r2SCAN meta-GGA predicts that an O atom (bonded to 2 Ga; 3.86 Å from the defect) at an O vacancy holding one H (charge -1; as H on metal; the missing O was bonded to 1 In, 1 Ga and 1 Zn; nearest metals Zn at 1.5 Å, Ga at 2.0 Å, In at 2.8 Å, In at 3.2 Å and Ga at 3.3 Å) in amorphous InGaZnO4 cooled from the melt at 270 K/ps (remark: such values missed their lab check; a learned potential made the glass; it may ionize in a larger cell; metals trap two of the electrons, and in HSE06 such forms are almost never as stable as charge +1) has a nuclear quadrupole coupling constant C_Q of ¹⁷O of -6.00 MHz and an asymmetry ηQ of the quadrupole coupling tensor of 0.43.